1. Ag2Bi2US6 (silver bismuth uranium sulfide) (C2/m): r²SCAN+rVV10 shortest U–S bond length 2.69 Å, shortest Ag–S bond length 2.72 Å, shortest Bi–S bond length 2.77 Å
2. Ba3Ga2SnGe (Imm2): r2SCAN meta-GGA Ga–Ga nearest-neighbor distance 2.45 Å, shortest Ga–Ge bond length 2.64 Å, shortest Ga–Sn bond length 2.72 Å, shortest Ba–Ga bond length 3.46 Å, shortest Ba–Sn bond length 3.56 Å
3. LaPrCu2O2S2 (P4mm): r2SCAN meta-GGA shortest La–O bond length 2.35 Å, shortest Pr–O bond length 2.35 Å, shortest Cu–S bond length 2.40 Å
4. LaNiIn5 intermetallic (P4/mmm): r2SCAN meta-GGA shortest Ni–In bond length 2.74 Å, shortest La–In bond length 3.29 Å
5. MnScIrO6 (manganese scandium iridium oxide) (P-31c): r²SCAN+U shortest Ir–O bond length 1.96 Å, shortest Mn–O bond length 1.96 Å, shortest Sc–O bond length 2.07 Å
6. Rb4BeAs2 (rubidium beryllium arsenide) (R-3m): r²SCAN+rVV10 shortest Be–As bond length 2.07 Å, shortest Rb–As bond length 3.44 Å, shortest Rb–Be bond length 3.54 Å
7. La2CuTi3O10 (I-4m2): r2SCAN meta-GGA shortest Ti–O bond length 1.79 Å, shortest Cu–O bond length 1.98 Å, shortest La–O bond length 2.50 Å
8. Ta5Nb4Au2 intermetallic (P-1): r2SCAN meta-GGA shortest Ta–Nb bond length 2.76 Å, Au–Au nearest-neighbor distance 2.82 Å
9. Mn4CoRu3 intermetallic (P4/mmm): r2SCAN meta-GGA shortest Mn–Co bond length 2.50 Å, shortest Mn–Ru bond length 2.58 Å
10. LiInSi2O6 (C2/c): r2SCAN meta-GGA shortest Si–O bond length 1.60 Å, shortest Li–O bond length 2.00 Å, shortest In–O bond length 2.09 Å
11. La4Co3FeO12 (lanthanum cobalt iron oxide) (P-1): r²SCAN+U shortest Co–O bond length 1.91 Å, shortest Fe–O bond length 1.97 Å, shortest La–O bond length 2.39 Å
12. Zr2VPd intermetallic (P4/mmm): r2SCAN meta-GGA shortest Zr–V bond length 2.88 Å, shortest Zr–Pd bond length 2.90 Å